Computed values

Task: estimate the PBEsol ΔSCF on r2SCAN+rVV10 geometries result for a surface Mo atom (bonded to 10 Mo, and to N of the adsorbate; 0.2 Å above the adsorbate-free surface's top heavy atom; one of 3 alike) beside intact adsorbed Zr(NMe2)4 on bare (110)-oriented molybdenum surface (coverage 0.89 per nm²) (remark: its lab check passed, but had no case like this).
Answer: core-level Mo 3d5/2 binding energy (from the Fermi level, calibrated to one measured line) 227.81 eV and core-level Mo 3d5/2 binding-energy shift (relative to the substrate's own line) -0.09 eV